Simulation summary

When the zinc nickel fluoride ZnNiF6 (R-3) is calculated with r2SCAN+rVV10, the atomic volume is 10.7 Å^3/atom.
We ran DFT-r2SCAN on the barium strontium arsenide BaSrAs2 (P-62m) and found that its atomic volume is 33.7 Å^3/atom.
We ran DFT-r2SCAN on HgIn15O24 (P1) and found that its volumetric mass density is 7.25 g cm⁻³, its energy relative to competing phases is 26 meV per atom and its cohesive energy of the solid is 4.35 eV per atom.
We ran DFT-r2SCAN on the (211) facet of Fe-Ga-Al compound Fe5GaAl2 (I4/mmm) and found that its surface formation energy is 2.04 J m⁻².
We ran r2SCAN+rVV10 on the (10-4) facet of scandium copper oxide Sc6Cu2O (P2_1/c) and found that its surface formation energy is 1.74 J m⁻².
We ran DFT-r2SCAN on the (101) facet of iridium germanide Ir5Ge3 (I4/mcm) and found that its surface formation energy is 0.37 J m⁻².
We ran DFT-r2SCAN on the titanium germanide Ti4Ge3 (I-43d) and found that its heat of formation is -0.67 eV per atom.
We ran DFT-r2SCAN on the barium tantalum oxide Ba4Ta2O9 (P321) and found that its heat of formation is -3.25 eV per atom.